subsurface H interstitial in tetragonal MoSi2(110), Mo/Si-terminated, 5 H adatoms per cell (9.3 nm⁻²), the most weakly bound one moved to its preferred subsurface site no deeper than 2.15 Å while the rest remain adsorbed
functional: rev-vdW-DF2
height of H above the clean surface's top atoms: -0.70 Å
distance from H to the nearest Si: 1.72 Å
distance from H to the nearest Mo: 1.76 Å
distance from H to the nearest other H of the layer: 2.47 Å
Bader charge of H: -0.58 e

ZnO, Pb replacing Zn, total magnetic moment 0 μB for q = +2 and 1 μB for q = +1
functional: hybrid DFT (HSE06)
remark: such values missed their lab check
emission width at 0 K (electron capture at charge +2): 0.45 eV